| Compound | Space group | System | Functional | Remark | Result |
|---|---|---|---|---|---|
| rock-salt MgO | - | (111) film at +1% biaxial strain, space group R-3m, pseudocubic axes a ≤ b ≤ c | r2SCAN+rVV10 | not checked against measurements | lattice constant a 4.210 Å; lattice constant b 4.210 Å; lattice constant c 4.210 Å; volume per formula unit 18.65 Å³; largest deviation of a cell angle from 90° 0.5 degrees |
| the gas-phase dissociative electron attachment e⁻ + CrOF → CrO + F⁻ | - | - | r2SCAN-D4//ωB97X-D3(BJ) | not checked against measurements | thermochemical threshold energy at 0 K 2.39 eV |
| In-doped tetragonal (P42/nmc) HfO$_2$ with In on 12.5% of cation sites and compensating vacancies on 3.12% of O sites | - | zero stress, one Hf$_{28}$In$_4$O$_{62}$ special quasirandom structure (SQS) | r²SCAN | the same calculation in r2SCAN+rVV10 missed its lab check; the tetragonal cell is distorted, and is tetragonal only on average; the cell is held, and may deform if free | mean static permittivity (at fixed strain) 31.4; lowest principal static permittivity (at fixed strain) 22.5; middle principal static permittivity (at fixed strain) 29.6; highest principal static permittivity (at fixed strain) 42.1 |
| TaSi$_2$ | #180 | 0.2 atomic percent excess tantalum | r2SCAN + transition-state theory with r2SCAN vibrations | this method missed its lab check on diffusion in compounds; a lower path may exist | Arrhenius activation energy at 300 °C of the net-transport (not tracer) diffusivity of whole formula units (along c) 1.90 eV; log10 of the net-transport (not tracer) diffusivity of whole formula units in cm²/s at 100 °C (along c) -28.9; log10 of the net-transport (not tracer) diffusivity of whole formula units in cm²/s at 300 °C (along c) -19.9; log10 of the net-transport (not tracer) diffusivity of whole formula units in cm²/s at 400 °C (along c) -17.4; prefactor of the net-transport (not tracer) diffusivity of whole formula units (along c) 0.0007 cm²/s; activation volume of the net-transport (not tracer) diffusivity of whole formula units (along c) 0.72 atomic volumes |